compound, system, theory, remark, result
Co_Si substitutional defect at the (112) symmetric [11̄0]-tilt grain boundary in C11b MoSi₂, solute concentration at the boundary of 1 atom/0.82 nm², RPBE, not checked against measurements; the solute relaxes over 1 Å off that site, "solute binding energy at the most stable site relative to a substitutional site in bulk MoSi₂, negative if bound -1.25 eV"
Cl substituting for Mo at the tetragonal MoSi₂(110)/N-terminated TiN(111) coincidence interface, "substitution at the most open Mo site, coverage one solute per 0.71 nm², 4 and 9 surface cells matched, relative rotation 0.1°, TiN strained 0.9% and 0.6%", r2SCAN, "not checked against measurements; an idealized interface, with no sites tried inside the TiN; the solute relaxes over 1 Å off that site", "bulk-to-segregation-site energy difference for the solute, substitutional in bulk MoSi₂ as reference (negative = exothermic segregation) -2.20 eV"
S substituting for Mo at the coincidence interface of tetragonal MoSi2(110) with β-Si3N4(0001), "Γ = 1/0.53 atoms/nm², 3:1 interface supercell, twisted by 29.9°, Si₃N₄ lattice strained 3.1% and 2.8%", RPBE, "not checked against measurements; an idealized interface, with no sites tried inside the Si3N4", "solute binding energy at the most stable site relative to a substitutional site in bulk MoSi₂, negative if bound -4.59 eV"
Cl substituting for Mo at the coincidence interface of tetragonal MoSi2(110) with Si-terminated 3C-SiC(111), "Γ = 1/0.71 atoms/nm², 4:9 interface supercell, twisted by 0.1°, SiC lattice strained -2% and -2.3%", r2SCAN, "not checked against measurements; an idealized interface, with no sites tried inside the SiC; the solute relaxes over 1 Å off that site", "solute binding energy at the most stable site relative to a substitutional site in bulk MoSi₂, negative if bound -4.25 eV"
S substituting for Si at the coincidence interface of tetragonal MoSi2(110) with two sheets of graphene, "0.71 nm² per solute atom, 4:13 coincidence of surface unit cells, 13.9° in-plane rotation, strain in graphene of 2.1% and 1.8%", rev-vdW-DF2, "not checked against measurements; an idealized interface, with no sites tried inside the graphene; the solute relaxes over 1 Å off that site", "solute binding energy at the most stable site relative to a substitutional site in bulk MoSi₂, negative if bound -1.78 eV"
Mo substituting for Si at the coincidence interface of tetragonal MoSi₂(110) with Ta-terminated WC-type TaN(0001), "4:9 surface-cell coincidence at 0.1° rotation, TaN strained by 2.8% and 2.5%, one antisite atom per 0.71 nm²", r2SCAN, "not checked against measurements; an idealized interface, with no sites tried inside the TaN", "solute binding energy at the most stable site relative to a substitutional site in bulk MoSi₂, negative if bound -2.86 eV"
Cl substituting for Si at the metastable form of the coincidence interface of tetragonal MoSi2(110) with O-terminated α-quartz SiO2(0001), "one solute atom per 1.59 nm², matched at 9:7 surface cells, rotated by 19°, SiO2 strained by 4.4% and 4%", RPBE, "not checked against measurements; an idealized interface, with no sites tried inside the SiO2; the partner has distorted; the clean interface may be only metastable; the solute relaxes over 1 Å off that site", "solute binding energy at the most stable site relative to a substitutional site in bulk MoSi₂, negative if bound -3.98 eV"